Simulation summary

With r²SCAN, we obtain for NiTi2Si6 (Cmmm) an enthalpy of formation of -0.5 eV/atom. Calculations on MnH2 (Fm-3m) with r²SCAN yield an enthalpy of formation of 0.0 eV/atom. Calculations on InCu4Mn (F-43m) with r²SCAN yield an enthalpy of formation of -0.1 eV/atom. With GGA-PBE, we obtain for yttrium(III) telluride (P-3m1) an enthalpy of formation of -1.4 eV/atom. With r²SCAN, we obtain for IrLuSe3 (Pnma) an enthalpy of formation of -1.1 eV/atom. When RbBr3 (Pnma) is measured, the formation enthalpy is -100 kcal/mol, or -1.084 eV/atom (298 K). With r²SCAN+rVV10, we obtain for RbBr3 (R-3m) an enthalpy of formation of -1.0 eV/atom. Calculations on CoBaOS (Cmcm) with r²SCAN yield an enthalpy of formation of -1.8 eV/atom. With r²SCAN+D4, we obtain for Bi2Ag3Te3I3 (P31m) an enthalpy of formation of -0.2 eV/atom. With r²SCANh, we obtain for MgCuLiS2 (P21/m) an enthalpy of formation of -1.2 eV/atom. Calculations on S4F5N3 (P1) with r²SCAN+rVV10 yield an enthalpy of formation of -0.6 eV/atom. Calculations on Co2NaO4 (Pmma) with r²SCAN+U yield an enthalpy of formation of -1.3 eV/atom. With r²SCAN, we obtain for BaPbO6H6 (P3) an enthalpy of formation of -1.3 eV/atom. Calculations on Rb2NaCuCl6 (Fm-3m) with HSE yield an enthalpy of formation of -1.4 eV/atom. Calculations on erbium rhodium boride (P42/nmc) with GGA-PBE yield an enthalpy of formation of -0.6 eV/atom. Calculations on V2MgO4 (I41/a) with r²SCAN+U yield an enthalpy of formation of -2.7 eV/atom. With r²SCAN, we obtain for FeZr2H2 (I4/mmm) an enthalpy of formation of -0.4 eV/atom. With r²SCAN, we obtain for vacancy-ordered double perovskite cesium hexabromostannate an enthalpy of formation of -1.4 eV/atom. Calculations on Fe7Rh (P4/mmm) with r²SCAN yield an enthalpy of formation of -0.1 eV/atom. Calculations on NaLiY2O4 (Pmma) with r²SCAN yield an enthalpy of formation of -3.1 eV/atom. Calculations on PbSn2BrF5 (P4mm) with r²SCAN+rVV10 yield an enthalpy of formation of -2.2 eV/atom. Calculations on Dy4Tl3 (R-3) with GGA-PBE yield an enthalpy of formation of -0.3 eV/atom. Calculations on SrSbF5 (Pbcm) with r²SCAN yield an enthalpy of formation of -3.3 eV/atom. Calculations on Mn2Ge3O8 (R-3m) with r²SCAN+U+rVV10 yield an enthalpy of formation of -2.0 eV/atom. With r²SCAN, we obtain for AgCaP (P-62m) an enthalpy of formation of -0.9 eV/atom.